First-principles data

Compound  Symmetry  Case  Functional  Result
orthorhombic AlLa3Se6  Cmc2_1, no. 36  -  r2SCAN+rVV10  hydrostatic pressure coefficient of the energy gap -18.3 meV/GPa; theoretical band gap volume deformation potential 0.98 eV; theoretical derivative of the smallest direct gap with respect to ln V 0.98 eV; incompressibility K 53.5 GPa
orthorhombic perovskite LTON  Imma, no. 74  -  r²SCAN  Ti NQCC (absolute value) 31.6 MHz; maximum titanium nuclear quadrupole resonance (NQR) frequency 6.76 MHz; electric field gradient Vzz at O -1.53 ×10²¹ V/m²; η of the EFG at O 0.42; O NQCC (absolute value) 0.948 MHz; maximum oxygen nuclear quadrupole resonance (NQR) frequency 0.275 MHz
cubic I6MnRb2  Fm-3m, no. 225  -  r2SCAN+U+rVV10  partial DOS of Mn 3d states at EF per eV and Mn atom 0.16; partial DOS of I 5p states at EF per eV and I atom 0.78
monoclinic Ag2Ga2S3Se  C2, no. 5  -  r²SCAN  bulk/shear modulus ratio 3.43; longitudinal sound velocity 4.27 km/s; vt 1.96 km/s; mean acoustic wave velocity 2.20 km/s; Debye temperature (ΘD) 233 K; glass limit of κ_lat 0.57 W/(m·K)
C14H8N6O4Pb  P21212  -  r2SCAN+rVV10  O 2p orbital occupancy per atom 4.7; DOS-weighted average of E − E_VBM over occupied O 2p states -3.54 eV; N 2p orbital occupancy per atom 3.3; DOS-weighted average of E − E_VBM over occupied N 2p states -4.83 eV; H 1s orbital occupancy per atom 0.6; DOS-weighted average of E − E_VBM over occupied H 1s states -6.64 eV
Na4Ag3BaF12  Im-3  -  r²SCAN  E_above_hull 0.0 meV/atom; cohesion energy 3.70 eV atom⁻¹; crystallographic density Dx 4.64 g cm⁻³
orthorhombic CaPdSi2  Immm, no. 71  -  r²SCAN  unscreened plasma frequency 3.49 eV; root mean square (RMS) electron velocity on the Fermi surface 5.26 ×10⁵ m/s; ρ·λ 23.3 ×10⁻¹⁶ Ω m²; minimum plasma frequency 2.10 eV; maximum plasma frequency 4.93 eV; ρλ product along the best axis 12.5 ×10⁻¹⁶ Ω m²
orthorhombic Al5CoSc3  Amm2, no. 38  -  r²SCAN  ε2^inter(0.5 eV) 44; ε2^inter(0.75 eV) 37; ε2^inter(1 eV) 28; ε2^inter(1.25 eV) 28; ε2^inter(1.5 eV) 28; ε2^inter(2 eV) 22
Y3Ni2IrIn3  P-62m  -  r²SCAN  ε2^inter(0.5 eV) 71; ε2^inter(0.75 eV) 47; ε2^inter(1 eV) 29; ε2^inter(1.25 eV) 21; ε2^inter(1.5 eV) 17; ε2^inter(2 eV) 15
orthorhombic Ba2Mg3Zn4  Cmce, no. 64  -  r²SCAN  spectral reflectance R(λ) at 450 nm 58 %; spectral reflectance R(λ) at 550 nm 62 %; spectral reflectance R(λ) at 633 nm 69 %; spectral reflectance R(λ) at 650 nm 70 %
Cs2NaGdAt6  Fm-3m  155Gd Mössbauer spectrum  r2SCAN+rVV10  δ(Gd) relative to the SmPd3 source 0.53 mm/s; electric quadrupole interaction parameter eQV_zz for gadolinium 0.00 mm/s
K4Na2BiP  P-6m2  -  r2SCAN+rVV10  K 3p orbital occupancy per atom 6.0; DOS-weighted average of E − E_VBM over occupied K 3p states -14.91 eV; Bi 6s orbital occupancy per atom 1.8; DOS-weighted average of E − E_VBM over occupied Bi 6s states -9.29 eV; Bi 6p orbital occupancy per atom 4.8; DOS-weighted average of E − E_VBM over occupied Bi 6p states -0.67 eV
tetragonal AcFeHP  P4/nmm, no. 129  -  r²SCAN  λ_dip (reflectance) 440 nm; reflectivity at the dip 33 %
La2Cu2O5  C2/m  -  r2SCAN shifted to the HSE06 gap  refractive index extrapolated to infinite wavelength 2.32; ε∞ 5.38; refractive index at 589 nm 2.52; birefringence Δn at long wavelengths 0.766; Δn(589 nm) 1.118; direct absorption onset at α = 1 μm⁻¹ 3.26 eV
Rb2TlCrF6  Fm-3m  -  HSE  maximum absolute local magnetic moment on Cr (atomic-sphere integration) 2.43 μ_B
alpha-molybdenum diboride  P6/mmm, no. 191  -  r²SCAN  unscreened plasma energy of the conduction electrons 8.41 eV; lowest of the three principal unscreened plasma energies 8.06 eV; −ε1/ε2 at 633 nm 0.92; fraction of incident sunlight absorbed by an opaque specimen 22 %; visible transmittance T_vis at a film thickness of 10 nm 15 %; width of the hyperbolic frequency range 0.00 eV